CSi4 (I4_1/amd, tetragonal) | GFN1-xTB (tight binding) | volume: 17.1 Å³/atom
Nb2AgO6 (P-1, triclinic) | DFT-PBEsol | refractive index at 193 nm: 1.873 | extinction coefficient at 193 nm: 1.219
germanium disulphide (P4_2/nmc, tetragonal), P = 2 GPa | mTASK | mean electron mass: 0.29 m_e
CdBe3S3Se (Pmm2, orthorhombic) | PET-OMAD-S (machine-learned potential) | volume: 17.1 Å³/atom
Sc4TiNi5 (P4/mmm, tetragonal) | MACE-MPA-0 (machine-learned potential) (remark: without LO-TO splitting) | top optical phonon: 224 cm-1
GePb8C3 (P3m1), -1% biaxial strain in the (0001) plane | DFT-HSE06 | calculated band gap: 0.00 eV
BeZnSi2As4 (C2, monoclinic) | MACE-MPA-0 (machine-learned potential) | energy of formation: -0.19 eV/atom
Rb2MgIBr3 (Immm, orthorhombic) | M05-2X | calculated band gap: 7.00 eV
TiAgCu2 (Pmm2, orthorhombic) | DFT-HSE06 | calculated band gap: 0.00 eV
C6H4INO (P2_1, monoclinic) | rVV10 | lowest optical phonon at the zone centre (negative if imaginary): 35.24 cm⁻¹
C23H11F5O2S2 (P-1, triclinic) | rVV10 | lowest optical phonon at the zone centre (negative if imaginary): 33.18 cm⁻¹
Hf3TiS8 (R-3m) | r2SCAN+D3(BJ) | hole mass (harmonic mean over directions): 0.722 m_e
ordered Cd0.25Hg0.75S (P-43m, cubic) | DFT (LDA) | calculated band gap: 0.00 eV
C18H12Br4 (P-1, triclinic), P = 8 GPa | r2SCAN+D3(BJ) | volume: 9.4 Å³/atom
AuCoO2 (P6_3/mmc, hexagonal), under uniaxial strain of -1.5% in the [0001] direction | DFT-HSE06 | volume: 10.8 Å³/atom
Sr3Mn2O5 (Cmmm, orthorhombic) | SevenNet-l3i5 (machine-learned potential) | volume: 14.9 Å³/atom
SnPt2S3Se3 (P3m1, trigonal), -0.8% (0001) biaxial strain | HSE06+D3 | calculated band gap: 1.28 eV
Ir2Sb5O12 (C2/m) | DFT-PBEsol (remark: doubtful: the average over energy may be far from the value at the Fermi level itself, and can even change the other way) | density of states within about 0.4 eV of the Fermi level: 0.213 states/eV per atom
LaScO2Se (Cmcm, orthorhombic) | DFT-PBEsol | mean electron mass: 0.52 m_e
LaTiNO2 (Pmma) | LAK | hole mass (harmonic mean over directions): 0.543 m_e
In4Al2P3As3 (P3m1, trigonal) | SCAN | energy of formation: -0.42 eV/atom
BaCdMnZn2As2O2 (I4mm, tetragonal) | DFT-PBEsol | volume: 17.2 Å³/atom
Ag5Zn2 (I4/mmm, tetragonal) | MACE-MPA-0 (machine-learned potential) | lowest optical phonon at the zone centre (negative if imaginary): 43.26 cm⁻¹
LaNiSn (P6_3/mmc, hexagonal) | DFT-HSE06 (remark: doubtful: it includes the strain energy of another functional's geometry) | energy of formation: -0.64 eV/atom